Compound  Case  Method  Remark  Molecular adsorption energy (negative if bound) [eV]
amorphous SiO2 with 4.1 OH/nm²  tetrakis(dimethylamido)hafnium adsorbed on a full inhibitor layer of acetic acid (bound by AcOH + OH* → C2H3O2* + H2O; 3.4 per nm²), less one molecule per cell,, cell footprint 1.45 nm²  rev-vdW-DF2//r2SCAN+rVV10  not checked against measurements; one patch of a glass that a learned potential made; the slab has a lower form  -0.78